Within r²SCAN+rVV10, the reaction Si-O + H2 → Si-H + H-O of one molecule with one Si-O bond in a-MgSiO3 (at one 1.65 Å bond picked for a low transition state, with the attacked Si bonded to 4 O, and the leaving O to 1 Si and 2 Mg at angles of 93° and 113° to the bond, at the transition state) (remark: a learned potential made the glass; other bonds change too; the highest of 2 saddles) is found to have a q_Bader(attacked Si) of 3.16 e, a Bader charge on the leaving O atom of -1.47 e, a Bader charge of the molecule's attacking hydrogen of -0.73 e and an atoms-in-molecules (AIM) net charge of the transferred hydrogen of 0.62 e. The reaction Si-O + CH3OH → Si-OCH3 + H-O of one molecule with one Si-O bond in organosilicate glass (SiCOH) in porous form (methyl:Si = 2:3, cell formula Si27C18O45H54) (at one 1.63 Å bond picked for a low product, with the attacked Si bonded to 3 O and 1 C, and the leaving O to 2 Si at an angle of 138° to the bond, before the molecule comes) was studied in r²SCAN+rVV10 (remark: the glass is a bond-switching model), where its q_Bader(attacked Si) equals 3.16 e and its Bader charge on the leaving O atom equals -1.64 e. Within r²SCAN+rVV10, the reaction Si-O + HBr → Si-Br + H-O of one molecule with one Si-O bond in a-Hf2Si2O5N2 (initial state with the molecule adjacent, one site selected for a low TS, site geometry: d(Si–O) = 1.61 Å, ∠Si–O–Si = 176°, neighbors: 3 O + 1 N (attacked Si), 2 Si (leaving O)) (remark: a learned potential made the glass; other bonds change too) is found to have a q_Bader(attacked Si) of 3.22 e, a Bader charge on the leaving O atom of -1.65 e, a Bader charge q of the Br from the incoming molecule of -0.19 e and an atoms-in-molecules (AIM) net charge of the transferred hydrogen of 0.22 e. The reaction Si-O + H2 → Si-H + H-O of one molecule with one Si-O bond in a-La2Si2O7 (at one 1.59 Å bond picked for a low transition state, with the attacked Si bonded to 4 O, and the leaving O to 1 Si and 2 La at angles of 94° and 114° to the bond, with the molecule beside it, before it reacts) was studied in r²SCAN+rVV10 (remark: a learned potential made the glass), where its q_Bader(attacked Si) equals 3.21 e, its Bader charge on the leaving O atom equals -1.55 e, its Bader charge of the molecule's attacking hydrogen equals -0.04 e and its atoms-in-molecules (AIM) net charge of the transferred hydrogen equals 0.03 e.